Calculated properties

* zircon-type ScAsO4 (space group I41/amd), Sc on As's site, in the growth that favours it most: r2SCAN with HSE06 band edges defect formation energy at the valence band maximum (q = +3) 0.17 eV
* melt-quenched amorphous Se0.639Sb0.23S0.071Si0.06: a learned potential (remark: the network and its density may be an artifact of the potential) mean coordination number (MCN) 2.411